First-principles data

La3GaO (No. 221) was studied in r²SCAN+rVV10, where its ε_2^inter(0.5 eV) equals 31, its ε_2^inter(0.75 eV) equals 32, its ε_2^inter(1 eV) equals 29, its ε_2^inter(1.25 eV) equals 26, its ε_2^inter(1.5 eV) equals 30 and its ε_2^inter(2 eV) equals 19. YSc3Ag4 (P4/mmm) was studied in DFT-r2SCAN, where its ε_2^inter(0.5 eV) equals 80, its ε_2^inter(0.75 eV) equals 31, its ε_2^inter(1 eV) equals 12, its ε_2^inter(1.25 eV) equals 8.2, its ε_2^inter(1.5 eV) equals 7.4 and its ε_2^inter(2 eV) equals 6.4. Within DFT-r2SCAN, Ta5Nb2Pt (No. 12) is found to have an ε_2^inter(0.5 eV) of 136, an ε_2^inter(0.75 eV) of 85, an ε_2^inter(1 eV) of 60, an ε_2^inter(1.25 eV) of 43, an ε_2^inter(1.5 eV) of 33 and an ε_2^inter(2 eV) of 24. Nb2V3Mo (No. 166) was studied in DFT-r2SCAN, where its ε_2^inter(0.5 eV) equals 57, its ε_2^inter(0.75 eV) equals 43, its ε_2^inter(1 eV) equals 40, its ε_2^inter(1.25 eV) equals 44, its ε_2^inter(1.5 eV) equals 47 and its ε_2^inter(2 eV) equals 37. Within DFT-r2SCAN, MgIr4Ga3 (No. 123) is found to have an ε_2^inter(3 eV) of 14 and an ε_2^inter(5 eV) of 6.8. Within DFT-r2SCAN, Ti2PdAl (Cmmm) is found to have an ε_2^inter(0.5 eV) of 62, an ε_2^inter(0.75 eV) of 56, an ε_2^inter(1 eV) of 41, an ε_2^inter(1.25 eV) of 31, an ε_2^inter(1.5 eV) of 25 and an ε_2^inter(2 eV) of 17. Co5Ga4Ge (P4/mmm) was studied in DFT-r2SCAN, where its ε_2^inter(3 eV) equals 9.2 and its ε_2^inter(5 eV) equals 13. Within DFT-r2SCAN, Cu3Ag (No. 123) is found to have an ε_2^inter(3 eV) of 5.7 and an ε_2^inter(5 eV) of 5.4. Ba3Pd4Al7 (No. 12) was studied in DFT-r2SCAN, where its ε_2^inter(0.5 eV) equals 86, its ε_2^inter(0.75 eV) equals 47, its ε_2^inter(1 eV) equals 31, its ε_2^inter(1.25 eV) equals 24, its ε_2^inter(1.5 eV) equals 17 and its ε_2^inter(2 eV) equals 9.7. Within DFT-r2SCAN, Hf2In2C (No. 166) is found to have an ε_2^inter(0.5 eV) of 23, an ε_2^inter(0.75 eV) of 28, an ε_2^inter(1 eV) of 17, an ε_2^inter(1.25 eV) of 12, an ε_2^inter(1.5 eV) of 17 and an ε_2^inter(2 eV) of 19. Zr3C2Bi (P63/mmc) was studied in DFT-r2SCAN, where its ε_2^inter(0.5 eV) equals 60, its ε_2^inter(0.75 eV) equals 36, its ε_2^inter(1 eV) equals 25, its ε_2^inter(1.25 eV) equals 24, its ε_2^inter(1.5 eV) equals 24 and its ε_2^inter(2 eV) equals 14. Within DFT-r2SCAN, Hf3GeB (Cmcm) is found to have an ε_2^inter(3 eV) of 11 and an ε_2^inter(5 eV) of 9.4. Within r²SCAN+rVV10, Sr6Sn2NSe (No. 225) is found to have an ε_2^inter(0.5 eV) of 10, an ε_2^inter(0.75 eV) of 4.5, an ε_2^inter(1 eV) of 2.1, an ε_2^inter(1.25 eV) of 0.75, an ε_2^inter(1.5 eV) of 0.82 and an ε_2^inter(2 eV) of 5.6. Within r²SCAN+rVV10, TaPdSe5 (Cmcm) is found to have an ε_2^inter(3 eV) of 7.2 and an ε_2^inter(5 eV) of 8.1. Ba2PtS3 (Immm) was studied in r²SCAN+rVV10, where its ε_2^inter(0.5 eV) equals 0.49, its ε_2^inter(0.75 eV) equals 0.22, its ε_2^inter(1 eV) equals 0.63, its ε_2^inter(1.25 eV) equals 1.3, its ε_2^inter(1.5 eV) equals 3.3 and its ε_2^inter(2 eV) equals 1.9. Within DFT-r2SCAN, Rh3SnB (No. 127) is found to have an ε_2^inter(3 eV) of 11 and an ε_2^inter(5 eV) of 11. CaYAuSe3 (No. 11) was studied in DFT-r2SCAN, where its ε_2^inter(0.5 eV) equals 1.2, its ε_2^inter(0.75 eV) equals 0.66, its ε_2^inter(1 eV) equals 0.65, its ε_2^inter(1.25 eV) equals 2.3, its ε_2^inter(1.5 eV) equals 2.5 and its ε_2^inter(2 eV) equals 2.2. Y2Ni2Sn3 (No. 63) was studied in DFT-r2SCAN, where its ε_2^inter(3 eV) equals 15 and its ε_2^inter(5 eV) equals 9.2. Hf3As (No. 15) was studied in DFT-r2SCAN, where its ε_2^inter(3 eV) equals 14 and its ε_2^inter(5 eV) equals 9.0. Within DFT-r2SCAN, PrNiGa2 (No. 65) is found to have an ε_2^inter(0.5 eV) of 39, an ε_2^inter(0.75 eV) of 30, an ε_2^inter(1 eV) of 26, an ε_2^inter(1.25 eV) of 22, an ε_2^inter(1.5 eV) of 19 and an ε_2^inter(2 eV) of 12. Within DFT-r2SCAN, La2RuIr3Si4 (No. 115) is found to have an ε_2^inter(0.5 eV) of 45, an ε_2^inter(0.75 eV) of 34, an ε_2^inter(1 eV) of 33, an ε_2^inter(1.25 eV) of 23, an ε_2^inter(1.5 eV) of 19 and an ε_2^inter(2 eV) of 16. Zr2VZn (No. 123) was studied in DFT-r2SCAN, where its ε_2^inter(0.5 eV) equals 70, its ε_2^inter(0.75 eV) equals 45, its ε_2^inter(1 eV) equals 30, its ε_2^inter(1.25 eV) equals 23, its ε_2^inter(1.5 eV) equals 20 and its ε_2^inter(2 eV) equals 19. Within DFT-r2SCAN, Sc2AgSn (No. 225) is found to have an ε_2^inter(3 eV) of 12 and an ε_2^inter(5 eV) of 7.9. Within DFT-r2SCAN, CuAgGa (No. 12) is found to have an ε_2^inter(0.5 eV) of 58, an ε_2^inter(0.75 eV) of 51, an ε_2^inter(1 eV) of 42, an ε_2^inter(1.25 eV) of 26, an ε_2^inter(1.5 eV) of 19 and an ε_2^inter(2 eV) of 15. Within DFT-r2SCAN, pyrochlore Ca2Ir2O7 is found to have an ε_2^inter(3 eV) of 0.77 and an ε_2^inter(5 eV) of 3.8. Within DFT-r2SCAN, Ca3Ag2Ga7 (R-3m) is found to have an ε_2^inter(3 eV) of 12 and an ε_2^inter(5 eV) of 5.4. TiPd2Au (No. 123) was studied in DFT-r2SCAN, where its ε_2^inter(3 eV) equals 33 and its ε_2^inter(5 eV) equals 7.2. Within DFT-r2SCAN, Ba2AgAu3Ge4 (No. 115) is found to have an ε_2^inter(3 eV) of 11 and an ε_2^inter(5 eV) of 7.2. LaScAs2 (No. 166) was studied in DFT-r2SCAN, where its ε_2^inter(0.5 eV) equals 0.96, its ε_2^inter(0.75 eV) equals 5.6, its ε_2^inter(1 eV) equals 10, its ε_2^inter(1.25 eV) equals 13, its ε_2^inter(1.5 eV) equals 13 and its ε_2^inter(2 eV) equals 10. Within DFT-r2SCAN, CoIr3 (No. 194) is found to have an ε_2^inter(0.5 eV) of 92, an ε_2^inter(0.75 eV) of 88, an ε_2^inter(1 eV) of 68, an ε_2^inter(1.25 eV) of 52, an ε_2^inter(1.5 eV) of 45 and an ε_2^inter(2 eV) of 40. TiNbB3 (No. 63) was studied in DFT-r2SCAN, where its ε_2^inter(0.5 eV) equals 52, its ε_2^inter(0.75 eV) equals 42, its ε_2^inter(1 eV) equals 34, its ε_2^inter(1.25 eV) equals 32, its ε_2^inter(1.5 eV) equals 27 and its ε_2^inter(2 eV) equals 21. Within DFT-r2SCAN, CaPdAu2 (P4/mmm) is found to have an ε_2^inter(0.5 eV) of 52, an ε_2^inter(0.75 eV) of 40, an ε_2^inter(1 eV) of 38, an ε_2^inter(1.25 eV) of 31, an ε_2^inter(1.5 eV) of 25 and an ε_2^inter(2 eV) of 9.4.